HSE06 gives aluminum orthoborate (AlBO₃) (Pna2₁) a magnetization M of 0.00 μB/atom.

r2SCAN gives Ga₅Co₆Ge₃ (R3m) a magnetization M of 0.00 μB/atom.

r2SCAN+D4 predicts that Si₃BrCl₆ (R3̄) has a magnetization M of 0.00 μB/atom.

r2SCAN predicts that Os₂Ta₃Y (P4/mmm) has a magnetization M of 0.00 μB/atom.

PBE predicts that Hf₃Sc₄O₁₂ (P1̄) has a magnetization M of 0.00 μB/atom.

r2SCAN gives AuLuSi (F4̄3m) a magnetization M of 0.00 μB/atom.

r2SCAN predicts that high quartz (silicon dioxide) has a magnetization M of 0.00 μB/atom.

r2SCAN+U gives Mn₄La₂Ba₂O₁₁ (Pmmm) a magnetization M of 0.00 μB/atom.

r2SCAN+rVV10 gives GaInCuAgSe₄ (I4̄) a magnetization M of 0.00 μB/atom.

r2SCAN+rVV10 gives NbSCl (P2₁/m) a magnetization M of 0.00 μB/atom.

r2SCAN predicts that CoNiPt6 (Fm-3m) has a magnetization M of 0.61 μB/atom.

r2SCAN gives Ga₁₂CoU₄ (Im3̄m) a magnetization M of 0.00 μB/atom.